## L12 Pd3Cu
HSE06 results
bulk modulus: 165 GPa

## HfSn2GeO8 in Cmmm
PBEsol results
bulk modulus: 205 GPa

## TaCuZn2 in P4/mmm
HSE06 results
bulk modulus: 134 GPa

## Al1 Ga11 in Cm, #8
PET-OMAD-S (machine-learned potential) results
bulk modulus: 49 GPa

## Al1 Cd1 Rh2 in Fm-3m, #225
PET-OMAD-S (machine-learned potential) results
bulk modulus: 181 GPa

## Mo2 Nb1 Ru9 in P-3m1, #164
PBEsol results
bulk modulus: 315 GPa

## Cd3 Hg2 Se6 Zn1 in P1, #1
Stillinger-Weber (force field) results
bulk modulus: 55 GPa

## Al3 Ga1 V4 Zr4 in Amm2, #38
r2SCAN results
bulk modulus: 132 GPa

## Al2 C2 La3 Y3 in Fmmm, #69
PBEsol results
bulk modulus: 68 GPa

## Be2 K1 Li1 P2 in P-3m1, #164
PET-MAD-S 1.6 (machine-learned potential) results
bulk modulus: 57 GPa

## ordered In1.5Al0.5O3 in P-6m2, #187
PBEsol results
bulk modulus: 175 GPa

## Au1 K5 O2 Te1 in P4/mmm, #123
PBEsol results
bulk modulus: 25 GPa

## Ga3 I4 In1 Te4 in P1, #1
HSE06+D3(BJ) results
bulk modulus: 19 GPa

## MgWRh2 in P4/mmm
WC results
bulk modulus: 178 GPa

## Mg1 P1 Sb1 Si1 in I212121, #24
PBEsol results
bulk modulus: 56 GPa

## Hf5 Pd1 in P4/mmm, #123
PBEsol results
bulk modulus: 123 GPa

## NaRhS2 in P-3m1
PBEsol results
bulk modulus: 74 GPa

## Ga1 Hf4 Pb1 in I422, #97
HSE06 results
bulk modulus: 121 GPa

## Cs4STe in R-3m
PBEsol results
bulk modulus: 13 GPa

## Zr4PdHg in P4/mmm
PBEsol results
bulk modulus: 123 GPa

## ordered Cd0.6Zn0.4Te in I-4m2, #119
PBEsol results
bulk modulus: 45 GPa

## Se1 Sr6 Te5 in C2/m, #12
PBEsol results
bulk modulus: 37 GPa

## Al1 Ba1 Ge1 In2 in Imm2, #44
PBEsol results
bulk modulus: 48 GPa

## Cs1 H6 Rb1 Si1 in F-43m, #216
PBEsol results
bulk modulus: 19 GPa

## TaNbRu4Pt2 in I4/mmm
PBEsol results
bulk modulus: 305 GPa

## As1 Ca1 Cd1 H1 in P63mc, #186
PBEsol+D3(BJ)-ATM results
bulk modulus: 56 GPa

## Al1 Mg4 in I4/m, #87
PET-MAD-S 1.6 (machine-learned potential) results
bulk modulus: 43 GPa

## NiCu2Al in P4/mmm
PET-OMAD-S (machine-learned potential) results
bulk modulus: 154 GPa

## Ta4C2SiGe in P-6m2
HSE06 results
bulk modulus: 233 GPa

## Ga1 O4 V1 in C2/m, #12
PBEsol results
bulk modulus: 159 GPa

## Ge1 In4 O14 Si3 in P1, #1
MACE-MPA-0+D3(BJ) (machine-learned potential) results
bulk modulus: 131 GPa

## Nb3 Re1 S8 in R3m, #160
GFN1-xTB (tight binding) results
remark: doubtful: it relaxed to a cell whose proportions differ from the given one's by over 8%
bulk modulus: 68 GPa